Simulation summary

Within DFT (r2SCAN), InAu2Mg3 in P4/mmm, tetragonal is found to have a L* of 94, a CIELAB a* of 2, a colour coordinate b* of 4 and a C* (CIELAB color) of 4.
W5Ti2 in R-3m, rhombohedral was studied in DFT (r2SCAN), where its L* equals 80, its CIELAB a* equals 0.00, its colour coordinate b* equals 4 and its C* (CIELAB color) equals 4.
Within DFT (r2SCAN), Mg8PdBi2 in C2/m is found to have a L* of 81, a CIELAB a* of -1, a colour coordinate b* of -4 and a C* (CIELAB color) of 4.
Within DFT (r2SCAN), InCuZr in F-43m, cubic is found to have a L* of 76, a CIELAB a* of -4, a colour coordinate b* of 3 and a C* (CIELAB color) of 5.
Sr2CeIrO6 in P21/c was studied in DFT (r2SCAN), where its L* equals 46, its CIELAB a* equals 10, its colour coordinate b* equals -3 and its C* (CIELAB color) equals 11.
Within DFT (r2SCAN), Hf3RhSi3 in Cmcm is found to have a L* of 75, a CIELAB a* of -1, a colour coordinate b* of 1 and a C* (CIELAB color) of 2.
Sr2GeSi in P21/m was studied in DFT (r2SCAN), where its L* equals 70, its CIELAB a* equals -6, its colour coordinate b* equals 0.00 and its C* (CIELAB color) equals 6.
Within DFT (r2SCAN), Ni6GaAl5 in Cmmm is found to have a L* of 66, a CIELAB a* of 0.00, a colour coordinate b* of -15 and a C* (CIELAB color) of 15.
Within DFT (r2SCAN), Pd9Ca2Ba in R-3m, rhombohedral is found to have a L* of 80, a CIELAB a* of -1, a colour coordinate b* of 6 and a C* (CIELAB color) of 6.
Mg14ZrNi in P-6m2 was studied in DFT (r2SCAN), where its L* equals 88, its CIELAB a* equals 1, its colour coordinate b* equals 1 and its C* (CIELAB color) equals 1.
Within DFT (r2SCAN), GaInZnSc in Pmmm, orthorhombic is found to have a L* of 86, a CIELAB a* of -1, a colour coordinate b* of 3 and a C* (CIELAB color) of 3.
Within DFT (r2SCAN), Pt5SrAs2 in Immm, orthorhombic is found to have a L* of 75, a CIELAB a* of -1, a colour coordinate b* of 4 and a C* (CIELAB color) of 4.
BiLa4Te3 in R-3m, rhombohedral was studied in r2SCAN+rVV10, where its L* equals 57, its CIELAB a* equals 1, its colour coordinate b* equals -1 and its C* (CIELAB color) equals 2.
Within DFT (r2SCAN), Ir2Ti3Ge3 in P-62m, hexagonal is found to have a L* of 79, a CIELAB a* of -2, a colour coordinate b* of 1 and a C* (CIELAB color) of 2.
Sn3CuBa2 in Fmmm, orthorhombic was studied in DFT (r2SCAN), where its L* equals 73, its CIELAB a* equals 3, its colour coordinate b* equals 4 and its C* (CIELAB color) equals 4.
AlAu4Ti in Cmmm, orthorhombic was studied in DFT (r2SCAN), where its L* equals 77, its CIELAB a* equals 3, its colour coordinate b* equals 3 and its C* (CIELAB color) equals 4.
Au3PtBa in P63/mmc, hexagonal was studied in DFT (r2SCAN), where its L* equals 73, its CIELAB a* equals 0.00, its colour coordinate b* equals 2 and its C* (CIELAB color) equals 2.
Within DFT (r2SCAN), Al3Ni in P42/n, tetragonal is found to have a L* of 85, a CIELAB a* of 1, a colour coordinate b* of 1 and a C* (CIELAB color) of 1.
Nb2Ta2SrO6 in P4/mmm, tetragonal was studied in DFT (r2SCAN), where its L* equals 70, its CIELAB a* equals -10, its colour coordinate b* equals 4 and its C* (CIELAB color) equals 10.
LaAsS in Pnma was studied in DFT (r2SCAN), where its L* equals 68, its CIELAB a* equals -2, its colour coordinate b* equals -4 and its C* (CIELAB color) equals 5.
Au5As in Amm2, orthorhombic was studied in DFT (r2SCAN), where its L* equals 86, its CIELAB a* equals 1, its colour coordinate b* equals 9 and its C* (CIELAB color) equals 10.
Within DFT (r2SCAN), AlPd2La in P63/mmc, hexagonal is found to have a L* of 72, a CIELAB a* of 6, a colour coordinate b* of 7 and a C* (CIELAB color) of 9.
SnCu2Y2 in P4/mbm, tetragonal was studied in DFT (r2SCAN), where its L* equals 76, its CIELAB a* equals 1, its colour coordinate b* equals 2 and its C* (CIELAB color) equals 2.
Zn15Zr2Mg2 in R-3m, rhombohedral was studied in DFT (r2SCAN), where its L* equals 80, its CIELAB a* equals 0.00, its colour coordinate b* equals -3 and its C* (CIELAB color) equals 3.